{"formula": "Ru₂Co₂Al₇", "sg": "C2/m", "xc": "r2SCAN", "cell volume per atom [A^3/atom]": 13.8}
{"formula": "RbPH", "sg": "P1", "xc": "SevenNet-0 (machine-learned potential)", "remark": "doubtful: it relaxed to a cell whose proportions differ from the given one's by over 8%; without LO-TO splitting", "highest phonon wavenumber at q = 0 (without LO–TO splitting) [1/cm]": 2253}
{"formula": "SrSnS₂", "sg": "Amm2", "xc": "TASK", "hole eff. mass (directional harmonic avg.) [mₑ]": 0.246}
{"formula": "Ti₄GaC₂S", "sg": "P-6m2", "xc": "HSE06", "theoretical band-gap energy [eV]": 0.00}
{"formula": "AgInSe2", "sg": "R3m", "case": "Pm order with 50% unlike pairs", "xc": "OFR2", "remark": "doubtful: it includes the strain energy of another functional's geometry", "ΔE vs. R3m order [meV/atom]": 0.126}
{"formula": "Ni₂Co₃", "sg": "I4/mmm", "case": "on the lattice of Rh2Co3", "xc": "PBEsol", "net spin moment [μ_B/atom]": 1.28, "observed": "unstrained Co0.6Ni0.4 (alloy, Fm-3m): saturation moment per atom = 1.33 μB"}
{"formula": "ScB₃N₄", "sg": "Amm2", "case": "Imm2 order", "xc": "HSE06", "reflectance R at λ = 589 nm [%]": 20.07, "refractive index at a wavelength of 589 nm": 2.555, "k at 589 nm": 0.384, "refractive index at a wavelength of 193 nm": 2.508}
{"formula": "Ta₄RuCo₇", "sg": "P2/m", "case": "+2.4% biaxial strain in the (001) plane", "xc": "PBEsol", "a [Å]": 4.885, "length of lattice vector b [Å]": 4.830, "c [Å]": 6.560, "mass density [g cm⁻³]": 13.28, "average nearest-neighbor distance [Å]": 2.470, "smallest first-neighbour distance of cobalt [Å]": 2.340}
{"formula": "Cr₂NiAu", "sg": "P4/mmm", "xc": "r2SCAN", "theoretical band-gap energy [eV]": 0.00}
{"formula": "C₂Cl₄N₃P", "sg": "Cmcm", "case": "at 1 GPa", "xc": "r²SCAN+rVV10", "theoretical band-gap energy [eV]": 3.83}
{"formula": "Ta₂V₃Rh", "sg": "R-3m", "xc": "r²SCAN+D3(BJ)-ATM", "cell volume per atom [A^3/atom]": 14.9}
{"formula": "β-Nb2C", "sg": "P-31m", "xc": "MS2", "electronic density of states near the Fermi level (within about 0.2 eV) [states/eV per atom]": 0.412}